Computed values

crystal & symmetry & system & functional & remark & result \\
\hline
FeB-type titanium monosilicide & Pnma & +1.6% strain along [010], no Poisson relaxation & r²SCAN & - & DOS near E$_F$ (about ±0.2 eV) 0.279 states/eV per atom; strain energy 2.981 meV/atom; uniaxial stress (tension positive) 4.426 GPa \\
InScMn2O6 & P-3m1 & spins ferromagnetic & optB88-vdW & - & DOS near E$_F$ (about ±0.2 eV) 0.145 states/eV per atom; spin polarization near E$_F$ -33.81 %; max. atomic spin moment m$_s$ 3.367 μ_B \\
KSnH3 & Pm-3m & - & GGA-PBEsol & doubtful & DOS near E$_F$ (about ±0.2 eV) 0.127 states/eV per atom \\
CsAuO2 & P63/mmc & - & WC & - & DOS near E$_F$ (about ±0.2 eV) 0.432 states/eV per atom \\
ScCd3 & Fm-3m & at 3 GPa & GGA-PBEsol & - & DOS near E$_F$ (about ±0.2 eV) 0.371 states/eV per atom; Fermi-surface average of v$_F$ 6.871 10⁵ m/s \\
TaWS3Se & P3m1 & +1% biaxial strain in the (0001) plane & GGA-PBE & - & DOS near E$_F$ (about ±0.2 eV) 0.409 states/eV per atom \\
Ru$_4$GeSn & P-6m2 & with the lattice vectors of Pt$_4$GeSn & GGA-PBE & - & DOS near E$_F$ (about ±0.2 eV) 1.490 states/eV per atom; spin polarization near E$_F$ -37.10 %; max. atomic spin moment m$_s$ 0.706 μ_B \\
Sr2PbSnO6 & P4/mmm & - & GGA-PBE & doubtful & DOS near E$_F$ (about ±0.2 eV) 0.010 states/eV per atom \\
MnFeNi$_6$ & P4/mmm & biaxially strained by -1.2% in the (110) plane & GGA-PBEsol & - & DOS near E$_F$ (about ±0.2 eV) 0.755 states/eV per atom; spin polarization near E$_F$ -35.48 %; max. atomic spin moment m$_s$ 3.325 μ_B \\
ZrTaWSi$_6$ & P2 & uniaxial [010] strain of +1.5% & GGA-PBE & - & DOS near E$_F$ (about ±0.2 eV) 0.308 states/eV per atom \\
InAuSe & Cmme & - & rev-vdW-DF2 & - & DOS near E$_F$ (about ±0.2 eV) 0.211 states/eV per atom \\
Ta$_2$W & Fmmm & - & DFT-LDA & - & DOS near E$_F$ (about ±0.2 eV) 0.870 states/eV per atom; Fermi-surface average of v$_F$ 6.007 10⁵ m/s \\
Nb3V3Sn2 & R32 & - & GGA-PBE & - & DOS near E$_F$ (about ±0.2 eV) 1.338 states/eV per atom \\
Na4CaCS & P-6m2 & +1.5% shear strain between [11-20] and [0001] & PBEsol+D3 & doubtful & DOS near E$_F$ (about ±0.2 eV) 0.123 states/eV per atom \\
molybdenum monocarbide (MoC) & P6$_3$/mmc & with the lattice vectors of MoN & LAK & - & DOS near E$_F$ (about ±0.2 eV) 0.350 states/eV per atom \\
ScSbSe$_3$ & Immm & P = 4 GPa & DFT-LDA & - & DOS near E$_F$ (about ±0.2 eV) 0.426 states/eV per atom \\